formula  symmetry  case  method  remark  result
m-ZrO₂(1̄11) hydroxylated with 4.5 bridging OH nm⁻²  -  butanal adsorbed, A = 1.33 nm², P = 10 Pa  transition-state theory on ωB97M-V//r2SCAN+rVV10  not checked against measurements; includes a rearrangement of the surface  log10 of the equilibrium fractional coverage by the intact molecule, ignoring reactions (250 °C) -2.9
Cl substituting for Co at the coincidence interface of Si-terminated CoSi2(111) with bcc Ta(110)  -  on the Co site 0.3 Å from the interface, 1 solute atom per 1.22 nm², 5:8 surface cell match, 24.7° rotation, Ta strained by 0.5% and -1.5%  r²SCAN  not checked against measurements; an idealized interface, with no sites tried inside the Ta; the solute relaxes over 1 Å off that site  segregation energy from a substitutional site in bulk CoSi2 (negative if bound) 0.21 eV
a free-standing (111) film of 5 cation layers cut from cubic (fluorite, Fm-3m) CeO2  -  with 1 H2O taken up on each face per 51 Å² cell  PBEsol on r2SCAN+rVV10 geometries  not checked against measurements  energy relative to the bulk cubic (fluorite, Fm-3m) phase and free H2O at 0 K 201.8 meV per cation
the reaction NO* → N* + O* on Si-terminated ZrSi2(021) (axes c < a < b)  -  -  harmonic transition-state theory on r2SCAN+rVV10//rev-vdW-DF2  the same calculation in rev-vdW-DF2 missed its lab check on barriers; the surface itself rearranges; no saddle was found on the path  log10 of the forward rate constant in s⁻¹ (200 °C) 10.8; log10 of the forward rate constant in s⁻¹ (300 °C) 11.3; log10 of the forward rate constant in s⁻¹ (400 °C) 11.6
a-InGaZnO₄ (low density, 5.53 g/cc)  -  In atom (bonded to 5 O; 3.38 Å from the defect) at an O vacancy holding two H (charge 0; as two H on metals; the missing O was bonded to 1 In and 2 Ga; nearest metals Ga at 1.6 Å, In at 2.2 Å, Ga at 2.5 Å, Zn at 2.9 Å and Ga at 3.6 Å)  LAK on r2SCAN geometries  such values missed their lab check, which had only other elements; a learned potential made the glass  quadrupole coupling C_Q of ¹¹⁵In 157 MHz
cubic aluminum  Fm3̄m  cleavage through a sheet of In on Al sites in the (111) plane, 3.63 In atoms/nm² (1 per 4 primitive surface cells), charge-neutral supercell, cleaved between atomic layers 2.30 Å apart  PBEsol on rescaled r2SCAN geometries  not checked against measurements  relaxed work of separation (both faces together) 1.518 J/m²
a free-standing (112) film of 6 cation layers cut from anatase (I41/amd) TiO2  -  at +2% biaxial strain, bare  r2SCAN+rVV10  not checked against measurements  surface energy (mean of both faces, relative to the equally strained crystal) 1.11 J/m²; magnitude of the difference between its faces' vacuum levels 0.00 eV
gaseous [Ta(OMe)5]2  -  -  PBE0-D3(BJ)  -  dipole moment 0.71 D; HOMO energy -7.32 eV; computed HOMO-LUMO gap 6.98 eV; zero-point energy 1107.6 kJ/mol; standard entropy at 298 K 919 J/(mol K); harmonic wavenumber of the strongest infrared band 1196 cm-1
AlN(0001) with θ(NH₂) = 0.75 and θ(NH₃) = 0.25 per top-layer Al atom  -  bis(acetylacetonato)dicarbonylruthenium adsorbed, A = 1.00 nm², P = 10 Pa  transition-state theory on rev-vdW-DF2//r2SCAN+rVV10  not checked against measurements; crowded by its periodic images; the polar slab has an unscreened field  log10 of the equilibrium fractional coverage by the intact molecule, ignoring reactions (250 °C) -9.9
Cu_Se defect in a free-standing 2H-MoSe₂ monolayer  -  -  HSE  a lower bound, as the guest's own compounds aren't counted; not checked against measurements  formation energy when neutral (Mo-rich, with Cu from fcc Cu) 2.06 eV; formation energy when neutral (Se-rich, with Cu from fcc Cu) 3.22 eV
gaseous MoCl4(NH2)⁻  -  triplet, anion of: amidotetrachloromolybdenum  ωB97X-D3(BJ)  -  highest Hirshfeld spin population on one Cl atom 0.10; Hirshfeld spin population on the amido ligand 0.01
the gas-phase ion-pair formation e⁻ + CH2SiMe3 → SiMe3⁺ + CH2⁻ + e⁻  -  parent molecule: trimethylsilylmethyl radical  PBE0-D3(BJ)//ωB97X-D3(BJ)  not checked against measurements  thermochemical threshold energy at 0 K 9.94 eV